Calculated properties

| Compound | Symmetry | System | Theory | Remark | Result |
|---|---|---|---|---|---|
| Ni0.667Cu0.333Nb2O6 | Pbcn | substitutionally disordered alloy | r2SCAN+U | The cell didn't keep the structure that is given, since the atoms of one kind of site moved 0.08 Å together, so its values are those of a distorted form | volume per atom 11 Å³/atom |
| Ti5NbO12 | C2/m | - | DFT (r2SCAN) | - | Nb magnetic moment 0.09 Bohr magnetons |
| Ti2(PO4)3 | R-3c | (11-20) surface, ending in 4 O over P and 2 P | DFT (r2SCAN) | - | mean of the two principal surface stresses (tension positive) 1.2 N/m |
| La3FeSiS7(10-10) | P63 | top layer a half layer of Fe, then S, from the bulk band edges | hybrid DFT (HSE06) | - | electron affinity 3.1 eV |
| Sn2Se3S(10-1) | P-1 | top layer Se (out of Sn2Se3), then S, Sn2Se2 (out of Sn2Se3) and Sn2Se3 | r2SCAN+rVV10 | - | surface formation energy 0.4 J/m^2 |
| CsYP2O7(001) | P21/c | top layer O, then O and Cs, from the bulk band edges | hybrid DFT (HSE06) | - | electron affinity 1.2 eV |
| pyrochlore Lu2Ti2O7(100) | - | top layer a half layer of Lu2Ti2, then O, from the bulk band edges | hybrid DFT (HSE06) | - | IP 3.8 eV |
| wurtzite CdS | - | O_S defect, in the growth limit that most favours this defect | r2SCAN+rVV10 with HSE06 band edges | - | defect formation energy with E_F halfway between the VBM and CBM 0.49 eV |